Crystal & Case & Method & Remark & Result \\
\hline
clean AlN (11$\bar{2}$0) facet & reaction Zn (adatom) + Al (top layer) → Zn (top layer) + Al (adatom) (an adatom's exchange into the top layer), 1.07 nm² cell & RPBE//r²SCAN+rVV10 & not checked against measurements & activation barrier 2.69 eV; reverse activation energy from an intermediate 0.38 eV \\
bare TiN(100) & reaction Zr(NMe2)4 → C8H23N4Zr* + H* (by C-H scission, on the surface's metal atoms; Zr(NMe2)4 = tetrakis(dimethylamido)zirconium), 1.16 nm² cell & rev-vdW-DF2//r²SCAN+rVV10 & r2SCAN+rVV10 missed its lab check on barriers; crowded by its periodic images & ΔE‡ (from the adsorbed state) 0.95 eV; ΔE‡ relative to the separated reactants -1.72 eV \\
2×1-reconstructed Si$_{0.5}$Ge$_{0.5}$(100) surface, one H per dimer atom & etch step (*Ge)(*GeH)(*Si)SiH + HCl(g) → (*Ge)(*GeH)(*Si)SiCl + H2(g) (HCl replacing H), at a site where one Si atom starts bonded to H at 1.49, Si at 2.36, Ge at 2.40, Ge at 2.45 Å, 1.22 nm² cell & ωB97M-V//r²SCAN+rVV10 & r2SCAN+rVV10 missed its lab check on barriers; one random arrangement of the alloy & ΔE‡ relative to the adsorbed state 1.37 eV; saddle-point energy relative to the separated reactants 1.18 eV; backward barrier from the adsorbed product state 2.05 eV; effective activation energy E$_{a}$,eff (largest uphill climb from any state to a later one, desorption included) 1.37 eV \\
diamond(111), with one H on each top C atom & reaction C-H* + HfCl4 → C-HfCl3* + HCl (ligand exchange on a hydrogen-ended surface), 0.88 nm² cell & r²SCAN+rVV10 & not checked against measurements & transition-state energy relative to the adsorbed state 3.67 eV; ΔE$_{TS}$ with reactants at infinite separation as reference 3.27 eV; backward barrier from the adsorbed products 1.08 eV; maximum uphill energy along the full pathway through desorption, from any state to any later one 3.67 eV \\
otherwise H-covered Si(001) with a (2×1) reconstruction & reaction SiH4(g) → SiH3* + H* (dissociative adsorption) at the two atoms of one dimer (bare Si and bare Si), 2.36 nm² cell & RPBE//r²SCAN+rVV10 & r2SCAN+rVV10 missed its lab check on barriers & transition-state energy relative to the adsorbed state 0.27 eV; ΔE$_{TS}$ with reactants at infinite separation as reference 0.34 eV; reverse barrier 2.14 eV; energetic span of the reaction path (largest rise from any state to a later one) 0.34 eV \\
β-Si$_{3}$N$_{4}$(0001) functionalized with Si-H (6.0 nm⁻²) and NH (6.0 nm⁻²) & reaction aniline → NHPh* + H* (by N-H scission, opening one of the surface's Si-N bonds), 1.50 nm² cell & optB88-vdW//r²SCAN+rVV10 & r2SCAN+rVV10 missed its lab check on barriers & ΔE‡ (from the adsorbed state) 1.99 eV; ΔE‡ relative to the separated reactants 1.24 eV \\
OH-terminated amorphous Al$_{2}$O$_{3}$ (7.2 OH nm⁻²) & reaction O-H* + HfCp(OMe)3 → O-Hf(OMe)3* + CpH (HfCp(OMe)3 = (cyclopentadienyl)trimethoxohafnium), 1.11 nm² cell & ωB97M-V//r²SCAN+rVV10 & r2SCAN+rVV10 missed its lab check on barriers; a higher saddle may lie on the way; a lower path may exist; crowded by its periodic images; one patch of a glass that a learned potential made; other bonds change too; the slab has a lower form & ΔE‡ (from the adsorbed state) 1.26 eV; ΔE‡ relative to the separated reactants -0.85 eV \\
W(110) bearing 3.5 terrace F per nm² & etch step *WF4 + *F → WF5(g) (the W is an adatom, and takes F from the terrace), 1.13 nm² cell & RPBE//r²SCAN+rVV10 & not checked against measurements; the reference surface isn't in its lowest form; the surface rearranged as it relaxed & activation barrier 0.84 eV; reverse activation energy from an intermediate 0.20 eV \\
methylated amorphous SiO2 (a model of SiOCH), with 2.8 Si-CH3 and 1.4 OH per nm² & reaction tBuCOOH → O2CtBu* + H* (by O-H scission, opening one of the surface's Si-O bonds; tBuCOOH = pivalic acid), 1.45 nm² cell & r²SCAN+rVV10 & this method missed its lab check on barriers; one patch of a glass that a learned potential made; the slab may have a lower form & ΔE‡ (from the adsorbed state) 1.15 eV; ΔE‡ relative to the separated reactants 0.25 eV \\
otherwise uncovered (10$\bar{1}$0) surface of GaN & reaction Cl* + H* → HCl(g) (recombinative desorption) at two bonded surface atoms (Ga-Cl and N-H), 1.32 nm² cell & r²SCAN+rVV10 & this method missed its lab check on barriers; no saddle was found & activation barrier 3.18 eV \\
clean Ge0.875Sn0.125(001)-2×1, strained to the lattice of Ge (−1.9%) & reaction SiH2Cl2(g) → SiHCl2* + H* (dissociative adsorption) at the two atoms of one dimer (bare Ge and bare Ge), 2.56 nm² cell & HSE06-D3(BJ)//r²SCAN+rVV10 & r2SCAN+rVV10 missed its lab check on barriers; one random arrangement of the alloy & transition-state energy relative to the adsorbed state 0.61 eV; ΔE$_{TS}$ with reactants at infinite separation as reference 0.02 eV; reverse barrier 1.78 eV; energetic span of the reaction path (largest rise from any state to a later one) 0.61 eV \\
hydrogenated amorphous silicon, with 10% H (modelled as H12Si108) & reaction Si-Si + H2O → Si-OH + H-Si of one molecule with one Si-Si bond, at one 2.45 Å bond picked for a low transition state, with the attacked Si bonded to 1 H and 3 Si, and the leaving Si to 4 Si at angles of 109°, 119° and 122° to the bond & PBE0-D3(BJ) on r²SCAN+rVV10 geometries & barely checked against measurements; a learned potential made the glass; probably about 0.2 eV too low, to judge by coupled cluster on molecules & E$_{TS}$ − E(lowest state of the molecule beside the bond) 0.93 eV \\
hydrogenated amorphous silicon carbonitride (SiCN:H) with 21% H (modelled as Si46N32C26H28) & reaction Si-H + H2O → Si-OH + H2 of one molecule with one Si-H bond, at the bond with the lowest transition state found & r²SCAN+rVV10 & barely checked against measurements; the glass is a bond-switching model; this glass's gap and easiest reactions may be those of defects; probably about 0.2 eV too low, to judge by coupled cluster on molecules & E$_{TS}$ − E(lowest state of the molecule beside the bond) 1.45 eV \\
Ge(100)-2×1 with both atoms of every dimer capped by a single H & reaction Ge-H* + TiCl4 → Ge-TiCl3* + HCl (ligand exchange on a hydrogen-ended surface), 1.28 nm² cell & rev-vdW-DF2//r²SCAN+rVV10 & not checked against measurements & transition-state energy relative to the adsorbed state 1.25 eV; ΔE$_{TS}$ with reactants at infinite separation as reference 0.89 eV; backward barrier from the adsorbed products 0.28 eV; maximum uphill energy along the full pathway through desorption, from any state to any later one 1.25 eV \\
unmodified anatase TiO$_{2}$(101) & ligand transfer O* + SO2Cl2 → O-SO2Cl* + Cl*, which hands Cl to a top Ti atom (originally bonded to 5 O), 1.55 nm² cell & ωB97M-V//r²SCAN+rVV10 & not checked against measurements & ΔE‡ relative to the adsorbed state 1.35 eV; saddle-point energy relative to the separated reactants 0.60 eV; reverse barrier 2.35 eV; effective barrier, defined as the largest rise from any state to a later state 1.35 eV \\
Ru(0001) (clean surface) & reaction NMe3 → C3H8N* + H* (by C-H scission; NMe3 = trimethylamine), 1.01 nm² cell & optB88-vdW//r²SCAN+rVV10 & r2SCAN+rVV10 missed its lab check on barriers & ΔE‡ (from the adsorbed state) 0.76 eV; ΔE‡ relative to the separated reactants -0.57 eV \\